We ran MACE-MPA-0 (machine-learned potential) on SnGaYZn in Pmmm, No. 47 and found that its Hill shear modulus is 35.44 GPa, its Young's modulus E in the Hill approximation is 89.21 GPa, its isotropic Poisson ratio (VRH) is 0.259, its vL (polycrystal) is 4.030 km s⁻¹, its polycrystalline shear wave velocity is 2.300 km s⁻¹ and its Debye temperature (elastic) is 274.8 K. When TiSi2C3 in Pmm2, No. 25 is calculated with PET-MAD-S 1.6 (machine-learned potential), the Hill shear modulus is 108.0 GPa, the Young's modulus E in the Hill approximation is 274.4 GPa, the isotropic Poisson ratio (VRH) is 0.271, the vL (polycrystal) is 9.964 km s⁻¹, the polycrystalline shear wave velocity is 5.588 km s⁻¹ and the Debye temperature (elastic) is 827.3 K. We ran GFN1-xTB (tight binding) on In2Ga3N5 in Imm2 and found that its Hill shear modulus is 42.83 GPa, its Young's modulus E in the Hill approximation is 110.8 GPa, its isotropic Poisson ratio (VRH) is 0.294, its empirically estimated Vickers hardness is 6.468 GPa, its vL (polycrystal) is 5.008 km s⁻¹ and its polycrystalline shear wave velocity is 2.705 km s⁻¹. We ran PET-OMAD-S (machine-learned potential) on In6CdZn2W3 in Fmmm, No. 69 and found that its Hill shear modulus is 75.24 GPa, its Young's modulus E in the Hill approximation is 190.5 GPa, its isotropic Poisson ratio (VRH) is 0.266, its vL (polycrystal) is 4.549 km s⁻¹, its polycrystalline shear wave velocity is 2.570 km s⁻¹ and its Debye temperature (elastic) is 324.6 K. When TaHfN in Cmmm, No. 65 is calculated with PET-OMAD-S (machine-learned potential), the Hill shear modulus is 112.0 GPa, the Young's modulus E in the Hill approximation is 288.5 GPa, the isotropic Poisson ratio (VRH) is 0.289, the vL (polycrystal) is 5.083 km s⁻¹, the polycrystalline shear wave velocity is 2.771 km s⁻¹ and the Debye temperature (elastic) is 380.2 K. When ZrHf3CN3 in Pmmm, No. 47 is calculated with PET-OMAD-S (machine-learned potential), the Hill shear modulus is 156.7 GPa, the Young's modulus E in the Hill approximation is 388.5 GPa, the isotropic Poisson ratio (VRH) is 0.240, the vL (polycrystal) is 6.152 km s⁻¹, the polycrystalline shear wave velocity is 3.599 km s⁻¹ and the Debye temperature (elastic) is 523.7 K. When Cu5Si in Cmmm is calculated with SevenNet-0 (machine-learned potential), the Hill shear modulus is 32.87 GPa, the Young's modulus E in the Hill approximation is 91.35 GPa, the isotropic Poisson ratio (VRH) is 0.390, the vL (polycrystal) is 4.756 km s⁻¹, the polycrystalline shear wave velocity is 2.023 km s⁻¹ and the Debye temperature (elastic) is 298.1 K. When Ru4Sr2Si3Ge in Amm2, No. 38 is calculated with PET-OMat-S (machine-learned potential), the Hill shear modulus is 58.20 GPa, the Young's modulus E in the Hill approximation is 137.6 GPa, the frequency of the highest optical mode at Γ in the computed cell is 391.0 cm-1, the alloy formation enthalpy from the I4/mmm parent compounds SrRu2Ge2 and SrRu2Si2 is -1.568 meV per atom, the isotropic Poisson ratio (VRH) is 0.182 and the vL (polycrystal) is 4.803 km s⁻¹. We ran PET-OMAD-S (machine-learned potential) on AlZn2Y4Mg in R-3m, No. 166 and found that its Hill shear modulus is 26.87 GPa, its Young's modulus E in the Hill approximation is 69.15 GPa, its C11 is 104.6 GPa, its C12 is 35.81 GPa, its C13 is 22.86 GPa and its C33 is 114.1 GPa. We ran PET-MAD-S 1.6 (machine-learned potential) on LaHS2 in P21/m (remark: doubtful: the cell is unstable against strain in DFT) and found that its Hill shear modulus is 12.39 GPa, its Young's modulus E in the Hill approximation is 33.88 GPa, its isotropic Poisson ratio (VRH) is 0.368, its vL (polycrystal) is 3.950 km s⁻¹, its polycrystalline shear wave velocity is 1.808 km s⁻¹ and its Debye temperature (elastic) is 215.3 K. We ran SevenNet-0 (machine-learned potential) on TiLuSbO6 in P312, No. 149 and found that its Hill shear modulus is 69.28 GPa, its Young's modulus E in the Hill approximation is 179.9 GPa, its C11 is 275.6 GPa, its C12 is 129.0 GPa, its C13 is 99.98 GPa and its C33 is 175.8 GPa. We ran Hartree-Fock on Zn2Sb2O7 in C2/m and found that its Hill shear modulus is 36.39 GPa, its Young's modulus E in the Hill approximation is 97.25 GPa, its isotropic Poisson ratio (VRH) is 0.336, its vL (polycrystal) is 5.393 km s⁻¹ and its polycrystalline shear wave velocity is 2.680 km s⁻¹. We ran SevenNet-0 (machine-learned potential) on Cd6Te4SSe in Cm, No. 8 and found that its Hill shear modulus is 10.29 GPa, its Young's modulus E in the Hill approximation is 28.27 GPa, its frequency of the highest optical mode at Γ in the computed cell is 219.9 cm-1, its alloy formation enthalpy from the P31m parent compounds Cd6S5Se and Cd6Te5Se is 3.413 meV per atom, its isotropic Poisson ratio (VRH) is 0.373 and its vL (polycrystal) is 3.078 km s⁻¹. We ran rVV10 on Ge4I3Br5 in Cm and found that its Hill shear modulus is 9.61 GPa, its Young's modulus E in the Hill approximation is 24.74 GPa, its frequency of the highest optical mode at Γ in the computed cell is 175.6 cm-1, its alloy formation enthalpy from the P-3m1 parent compounds GeI2 and GeBr2 is 6.122 meV per atom and its isotropic Poisson ratio (VRH) is 0.286. When KRbO in F-43m, No. 216 is calculated with SevenNet-0 (machine-learned potential), the Hill shear modulus is 7.31 GPa, the Young's modulus E in the Hill approximation is 20.05 GPa, the C11 is 69.70 GPa, the C12 is 4.33 GPa, the C44 is 0.68 GPa and the isotropic Poisson ratio (VRH) is 0.372. When BaSbAsO6 in P312 is calculated with SevenNet-l3i5+D3(BJ) (machine-learned potential), the Hill shear modulus is 46.48 GPa, the Young's modulus E in the Hill approximation is 120.3 GPa, the C11 is 210.1 GPa, the C12 is 93.14 GPa, the C13 is 49.93 GPa and the C33 is 121.1 GPa.